Simulation summary

compound & space group & case & method & result \\
\hline
orthorhombic BaF$_2$(001) & - & 12.0 Å thin film & DFT-PBE & mean distance to the closest neighbouring atom 2.599 Å; film thickness t from the outermost nuclear positions 10.41 Å; shortest interatomic distance 2.556 Å \\
In & - & (111)-oriented slab, thickness of about 9 Å, with substitution of the outermost In by Ag & DFT-PBEsol & mean distance to the closest neighbouring atom 2.920 Å; vertical distance between the top and bottom atoms 6.066 Å; distance from a substituted site to the nearest host atom in the film 2.731 Å \\
PbSi$_7$(11$\bar{2}$0) & R3m, #160 & 3.9 Å thin film & DFT-PBEsol & mean distance to the closest neighbouring atom 2.382 Å; film thickness t from the outermost nuclear positions 2.965 Å; shortest interatomic distance 2.283 Å \\
Sc2O3 & P-3m1 & (0001) surface, 11.1 Å film & DFT-PBEsol & mean distance to the closest neighbouring atom 2.105 Å; film thickness t from the outermost nuclear positions 9.617 Å; shortest interatomic distance 2.026 Å \\
LaPd2Sb2 & P4/nmm & (100) surface, 4.6 Å film & DFT (LDA) & mean distance to the closest neighbouring atom 2.690 Å; film thickness t from the outermost nuclear positions 3.043 Å; shortest interatomic distance 2.649 Å \\
Ba2BiTaO6 & C2/m & (010) surface, 12.1 Å film & DFT-PBEsol & mean distance to the closest neighbouring atom 2.128 Å; film thickness t from the outermost nuclear positions 11.25 Å; shortest interatomic distance 1.840 Å \\
Na3Li3Bi2 & P-6m2 & (11-20) surface, 5.2 Å film & DFT-PBE & mean distance to the closest neighbouring atom 2.925 Å; film thickness t from the outermost nuclear positions 3.341 Å; shortest interatomic distance 2.719 Å \\
Sn2CdSeTe2 & P21/m & (010) surface, 6.6 Å film & DFT-PBE & mean distance to the closest neighbouring atom 2.769 Å; film thickness t from the outermost nuclear positions 4.944 Å; shortest interatomic distance 2.541 Å \\
In$_2$GaAs$_3$(010) & Cc, #9 & 12.6 Å thin film & DFT-PBEsol & mean distance to the closest neighbouring atom 2.505 Å; film thickness t from the outermost nuclear positions 11.19 Å; shortest interatomic distance 2.420 Å \\
Cd2SiO4 & Pbam & (010) surface, 9.7 Å film & DFT-PBE & mean distance to the closest neighbouring atom 1.929 Å; film thickness t from the outermost nuclear positions 8.040 Å; shortest interatomic distance 1.744 Å \\
dhcp Al & P63/mmc & (10-10) surface, 9.9 Å film & DFT-PBE & mean distance to the closest neighbouring atom 2.832 Å; film thickness t from the outermost nuclear positions 8.907 Å; shortest interatomic distance 2.822 Å \\
CoFe & - & (110) film, about 12 Å thick, with Pt for the outermost Fe & DFT (LDA) & mean distance to the closest neighbouring atom 2.365 Å; vertical distance between the top and bottom atoms 10.31 Å; distance from a substituted site to the nearest host atom in the film 2.425 Å \\
CdSnSb$_2$(11$\bar{2}$0) & P3m1, #156 & 9.2 Å thin film & DFT-PBEsol & mean distance to the closest neighbouring atom 2.769 Å; film thickness t from the outermost nuclear positions 8.006 Å; shortest interatomic distance 2.714 Å \\
HfTiN(010) & Pmn2$_1$, #31 & 10.3 Å thin film & DFT-PBEsol & mean distance to the closest neighbouring atom 2.116 Å; film thickness t from the outermost nuclear positions 9.221 Å; shortest interatomic distance 2.083 Å \\
In$_3$Al$_2$PAs$_4$(11$\bar{2}$0) & R3m, #160 & 6.3 Å thin film & DFT-PBE & mean distance to the closest neighbouring atom 2.537 Å; film thickness t from the outermost nuclear positions 4.962 Å; shortest interatomic distance 2.364 Å \\
orthorhombic NiGe(001) & - & 8.5 Å thin film & DFT (LDA) & mean distance to the closest neighbouring atom 2.313 Å; film thickness t from the outermost nuclear positions 7.405 Å; shortest interatomic distance 2.303 Å \\
Al$_2$B$_3$P$_5$(010) & Cm, #8 & 6.8 Å thin film & DFT-PBEsol & mean distance to the closest neighbouring atom 2.019 Å; film thickness t from the outermost nuclear positions 6.161 Å; shortest interatomic distance 1.906 Å \\
NaMgF$_3$(001) & Pnma, #62 & 5.4 Å thin film & DFT-r2SCAN & mean distance to the closest neighbouring atom 1.989 Å; film thickness t from the outermost nuclear positions 4.530 Å; shortest interatomic distance 1.893 Å \\
rock salt PbS(110) & - & 8.3 Å thin film & DFT-PBEsol & mean distance to the closest neighbouring atom 2.722 Å; film thickness t from the outermost nuclear positions 6.309 Å; shortest interatomic distance 2.718 Å \\
WMoN(11$\bar{2}$0) & R3m, #160 & 4.3 Å thin film & DFT-PBEsol & mean distance to the closest neighbouring atom 1.982 Å; film thickness t from the outermost nuclear positions 3.242 Å; shortest interatomic distance 1.937 Å \\
NaInSeTe(100) & C2/m, #12 & 12.0 Å thin film & DFT-PBEsol & mean distance to the closest neighbouring atom 2.798 Å; film thickness t from the outermost nuclear positions 11.29 Å; shortest interatomic distance 2.595 Å \\
beta-Hg & I4/mmm & (100) surface, 13.3 Å film & DFT-PBEsol & mean distance to the closest neighbouring atom 3.164 Å; film thickness t from the outermost nuclear positions 11.49 Å; shortest interatomic distance 3.149 Å \\
VCoCuAl(110) & P4mm, #99 & 3.9 Å thin film & DFT-PBE & mean distance to the closest neighbouring atom 2.355 Å; film thickness t from the outermost nuclear positions 2.381 Å; shortest interatomic distance 2.209 Å \\
orthorhombic GeS & - & ultrathin sheet, 3-layer-thick film & rev-vdW-DF2 & mean distance to the closest neighbouring atom 2.445 Å; vertical distance between the top and bottom atoms 13.18 Å; mean spacing of neighbouring layers 5.275 Å \\